compound & space group & system & method & remark & result & observed \\
\hline
Ag$_4$Au & I4/m & - & EAM (force field) & - & elastic constant C$_{44}$ 50.66 GPa; Hill-averaged Poisson ratio 0.357; speed of sound (longitudinal, polycrystalline) 3.472 km/s; polycrystalline transverse sound velocity 1.636 km/s; θ$_D$ from the mean sound velocity 213.7 K & - \\
tin diselenide (SnSe$_2$) & R$\bar{3}$m & external pressure of 3 GPa & r2SCAN+rVV10 & - & computed lowest direct bandgap 0.475 eV & SnSe2 (CdI2 type, P-3m1) at ambient pressure: smallest direct gap 1.97 eV (single crystal, 77 K, allowed direct transitions, optical absorption edge) \\
YAuO2 & R-3m & - & DFT-LDA & - & K$_0$ 137 GPa & - \\
Zr$_2$Mg$_2$SrO$_7$ & Imm2 & lattice fixed to that of SrMg$_2$Ti$_2$O$_7$ & r2SCAN meta-GGA & - & static dielectric constant κ 84.3 & - \\
Ga4P3Sb & Amm2 & - & DFT-LDA & - & volume per atom 21.6 Å^3/atom & - \\
SnPb$_2$MgS$_4$ & P2/m & +1.2% strain applied along the [100] axis & SCAN+rVV10 & - & volume per atom 23.6 Å^3/atom & - \\
LiAlSe2 & No. 122 & constrained to the LiAlS2 lattice & HSE06+BSE & - & n$_{BSE}$(589 nm) 2.458 & - \\
AlZn$_3$Cd$_2$ & R$\bar{3}$m & - & r2SCAN meta-GGA & - & density 7.048 g/cm3; average distance from each atom to its closest neighbor 2.716 Å; lattice parameter a 5.007 Å; lattice constant c 14.58 Å; ⟨d⟩ from the Cd site to its 16 NNs 3.165 Å & - \\
α-Ti$_3$C$_2$Si & - & - & DFT (PBEsol) & - & DOS within ~0.4 eV of E$_F$ 0.305 states/eV per atom & - \\
K3RbSr4Bi4 & I4mm & - & HSE06 hybrid DFT & - & density 4.108 g/cm3; average distance from each atom to its closest neighbor 3.444 Å; lattice parameter a 8.068 Å; lattice constant c 17.26 Å; avg. NN distance (Rb) 3.634 Å; avg. NN distance (K) 3.573 Å & - \\
titanium (Ti) & Ibam & - & DFT-LDA & - & DOS within ~0.2 eV of E$_F$ 1.184 states/eV per atom & - \\
AlGa$_3$As$_2$Sb$_2$ & P3m1 & - & r2SCAN meta-GGA & without LO-TO splitting & top zone-centre optical mode 354 cm-1 & - \\